First-principles data

Hf10Ga6C [P-31m] by r2SCAN meta-GGA -> real dielectric function ε1(633 nm) 2.8, imaginary dielectric function ε2(633 nm) 18